DFT results

1. AgAuAl2O4 (R-3m): r²SCAN bulk modulus 184 GPa
2. tetragonal LiIn2Al2As3Se2 (I-4m2), (001) face: r2SCAN+rVV10 (remark: may be polar) surface energy γ 1.0 J m-2
3. CNS2F5 (P-1), (001) surface: r2SCAN+rVV10 surface energy γ 0.1 J m-2
4. orthorhombic Na3AlO2(O2) (Imma), (110) face: r²SCAN surface energy γ 0.4 J m-2
5. orthorhombic Hf9PdZn3Pb (Amm2): r2SCAN+rVV10 mass density 12.46 g/cm^3, ΔE vs. competing phases 31 meV/atom, atomisation energy per atom 5.45 eV/atom, electronic density of states at the Fermi level N(EF) 0.63 per eV per atom
6. La2AlP3 (Pnma): r²SCAN cell volume per atom 24 Å³/atom
7. cubic Pt7Te (Fm-3m): r2SCAN+rVV10 shear modulus of elasticity 25 GPa, Young's modulus 74 GPa
8. tetragonal Fe2AlB2 (P4/mbm): r²SCAN mass density 6.05 g/cm^3, ΔE vs. competing phases 23 meV/atom, atomisation energy per atom 5.36 eV/atom, electronic density of states at the Fermi level N(EF) 0.10 per eV per atom
9. monoclinic K4Cu3NiS5 (Pm), (101) face: r²SCAN surface energy γ 0.2 J m-2
10. triclinic Cd27Be6Ga2S35 (P1), (110) face: r²SCAN surface energy γ 0.6 J m-2
11. olivine-type Mg2SiS4: r²SCAN theoretical energy gap 3.5 eV
12. monoclinic RbAsS6 (P2_1/m): r2SCAN+rVV10 degree of elongation of the equilibrium particle shape 1.11, Wulff shape flatness 1.37, relative area of the most exposed facet family in the Wulff construction 29 %, average surface energy γ_avg of the Wulff particle 0.14 J m-2, E_form (5 nm NP) -0.325 eV/atom, Wulff shape sphericity Ψ 0.90
13. cubic BaHgTe2 (Pa-3), (100) face: r2SCAN+rVV10 VBM depth below vacuum 5.5 eV
14. monoclinic Ca4H5(NH)(NH2) (Cm): r²SCAN mass density 1.97 g/cm^3, atomisation energy per atom 3.29 eV/atom
15. tetragonal Mg4Sn11Te16 (P4/mmm), (201) face: r2SCAN+rVV10 surface energy γ 0.3 J m-2
16. monoclinic Rb5Ti4O6F9 (Cm): HSE06 theoretical energy gap 4.0 eV
17. ZrMo2O8 (C2): G0W0 with spin-orbit coupling theoretical energy gap 3.2 eV
18. tetragonal Bi2O2SeCl (P4/nmm): r2SCAN+rVV10 mass density 8.08 g/cm^3, ΔE vs. competing phases 126 meV/atom, atomisation energy per atom 3.56 eV/atom, electronic density of states at the Fermi level N(EF) 0.15 per eV per atom
19. HfMoN3 (Cmcm): r²SCAN net magnetic moment μ 0.0 μ_B/atom
20. tetragonal zircon BiVO4 (I41/amd): r2SCAN+U net magnetic moment μ 0.0 μ_B/atom
21. orthorhombic Ti3VC3N (Pmmm): r²SCAN cell volume per atom 10 Å³/atom
22. orthorhombic SrZrSe3 (Pnma): HSE06 net magnetic moment μ 0.0 μ_B/atom
23. monoclinic Sr3Mg4ON4 (C2/m): r²SCAN bulk modulus 85 GPa
24. orthorhombic La2TeO6 (P2_12_12_1): r²SCAN mass density 6.11 g/cm^3, ΔE vs. competing phases -164 meV/atom, atomisation energy per atom 5.76 eV/atom
25. monoclinic AlSiS3 (C2/m): optB86b-vdW E_f -0.9 eV/atom
26. Hf5MoN6 (C2/m): r²SCAN bulk modulus 284 GPa
27. Y2MgTe4 (Fd-3m): r2SCAN+rVV10 theoretical Eg^dir 1.00 eV
28. orthorhombic V3Mn5Si16 (Fmmm), (113) face: r²SCAN surface energy γ 1.9 J m-2
29. rhombohedral KNdTe2 (R-3m), (10-11) face: r²SCAN surface energy γ 0.4 J m-2
30. orthorhombic Mo20FeSi42 (Immm): r²SCAN cell volume per atom 13 Å³/atom
31. Ni5Ta3O12 (R3c): r²SCAN cell volume per atom 11 Å³/atom
32. monoclinic Ba3CaMgSi2N6 (Cc): r2SCAN+U ΔSCF, scaled to measurement estimated E_abs (Ce³⁺, lowest 4f→5d) 1.59 eV